Calculated properties

second transition state in the aqueous cleavage of the B-O bond of B(OH)2-OSi(OH)3 (a cluster model of borosilicate glass) by water, 1 further explicit water, in pure water, associative path; at this point: B-O breaks and 2 H transfers by B3LYP-D4/C-PCM -> B-O distance (bond to the leaving group) 1.559 Å, magnitude of the imaginary frequency 432 cm-1